Rh on Ga's site in GaAlSb2 (space group P-4m2) (an ordered alloy, in the growth that favours it most, with chemical potentials relative to the elements of -1.83 eV for Rh and -0.41 eV for Ga) was studied in r2SCAN+rVV10 with HSE06 band edges (remark: a lower state may be missing; not checked against measurements), where its energy of formation for net charge +1 with the electron chemical potential at the VBM equals 2.74 eV, its energy of formation for net charge 0 with the electron chemical potential at the VBM equals 3.11 eV and its formation energy with the Fermi level at midgap equals 3.11 eV.

Within HISS, an O vacancy with added H and F near the interface of orthorhombic Hf0.5Zr0.5O2(100) on amorphous SiO2 (d = 0.7 Å from interface 1, in the o-Hf0.5Zr0.5O2 region) (remark: one site in one model; shallow levels aren't counted; its depth differs with its charge) is found to have a stable charge state (EF at VBM of orthorhombic Hf0.5Zr0.5O2) of 2 e and a lowest-formation-energy charge state at the CBM of orthorhombic Hf0.5Zr0.5O2 of -2 e.

Within transition-state theory on r2SCAN+rVV10, a single Bi adatom at a B step (with a triangular microfacet) of Au(111) (remark: this method missed its lab check on barriers) is found to have a step-down hop rate per path at 25 °C of 39 s⁻¹, a step-down hop rate per path at 100 °C of 5500 s⁻¹, a step-down hop rate per path at 250 °C of 1.5e+06 s⁻¹ and a step-down hop rate per path at 400 °C of 3.5e+07 s⁻¹.

The reaction N-Ta(NtBu)(NEt2)2* + H → N-Ta(NtBu)(NEt2)(NEtCHMe)* + H2 (hydrogen abstraction by a radical; following N-H* + Ta(NtBu)(NEt2)3 → N-Ta(NtBu)(NEt2)2* + HNEt2; the grafted Ta is bonded to one N of the surface) on θ-TaN(0001), with a full layer of NH in the places of the next N (0.89 nm² cell) was studied in r2SCAN+rVV10 (remark: not checked against measurements; its electronic state is in doubt), where its desorption energy of the gaseous product equals 0.05 eV.